Computed values

At the PBEsol ΔSCF on r²SCAN+rVV10 geometries level, a surface Zr atom (bonded to 6 O, and to F of the adsorbate; 1.2 Å below the adsorbate-free surface's top heavy atom) beside reacted CF2 (split into CHFO (with OH from the slab, on Zr) and F (on Zr)) on monoclinic ZrO2(-111) hydroxylated to 4.5 bridged OH groups/nm² (coverage 0.75 per nm²) (remark: its lab check passed, but had no case like this; other products may be lower; less sure for a transition metal in a compound) shows a zirconium 3d5/2 core-electron binding energy shift (ΔCEBE) from the same level in the substrate of 0.27 eV.